DFT results

Task: estimate the MS0 result for InGaAl₄P₂As₄ [C2/m, No. 12] (remark: doubtful: it includes the strain energy of another functional's geometry).
Answer: enthalpy of formation -0.2 eV atom⁻¹

Q: What does r²SCAN give for Pb4Sn4Se2TeS5 [Immm]?
A: The enthalpy of formation is -0.5 eV atom⁻¹.